Computed values

Within HSE06-D3//r2SCAN+rVV10, O3 adsorbed on α-cristobalite SiO2(101) with 4.9 Si-H per nm² (coverage 0.61 per nm², reacted: split into OH (with H from the surface, on Si) and O2H (with H from the surface, on Si), 1 O-O bond opened) (remark: not checked against measurements; other products may be lower) is found to have a reactive chemisorption energy, gas-phase reference (negative = exothermic) of -7.97 eV.
the breaking of the Si-Ge bond in a cluster model of SiGe, Si(OH)<sub>3</sub>-Ge(SiH<sub>3</sub>)<sub>3</sub>, on reaction with F⁻ in the aqueous phase (3 additional explicit water molecules, 1 M etchant, associative mechanism) was studied in ωB97M-V/SMD//B3LYP-D4 (remark: this method missed its lab check), where its E<sub>elec</sub>(RC) rel. to isolated reactants equals -61.0 kJ/mol, its electronic energy change from the separated reactants to the first transition state (forming the Si-F bond) equals -45.3 kJ/mol, its E<sub>el</sub>(INT1, adduct) − E<sub>el</sub>(separated reactants) equals -63.7 kJ/mol, its relative electronic energy of TS2 (Si-Ge scission, separated reactants as zero) equals -59.9 kJ/mol, its electronic energy of the second intermediate (bond cleaved, new group on the central atom) relative to the separated reactants equals -101.5 kJ/mol and its TS3 electronic energy (H transfer, vs. free reactants) equals -62.3 kJ/mol.
Ta<sub>Ga</sub> in GaN (charge +1, spin 1/2, about Cs symmetry, nucleus: Ga with 4 N at 1.93 to 1.97 Å, 3.28 Å from the atom with the most spin, mean of 2 alike) was studied in DFT-HSE06 (remark: the isotropic part lacks core polarization), where its gallium-69 hyperfine parameter along the principal axis of weakest coupling equals 42.0 MHz, its ⁶⁹Ga A-tensor eigenvalue of intermediate magnitude equals 43.1 MHz and its largest-magnitude principal value of the ⁶⁹Ga hyperfine tensor equals 48.9 MHz.
an unsupported 8-cation-layer (101) slab cleaved from ferroelectric o-ZrO<sub>2</sub> (Pca21) (polar axis along c, 1 H<sub>2</sub>O adsorbed on each surface per 37 Å² cell) was studied in r2SCAN+rVV10 (remark: not checked against measurements; it may have no barrier to the lower form; only metastable), where its cation layer 7–8 spacing change vs. bulk (layer 1 at the positive polar face) equals -7.1 %.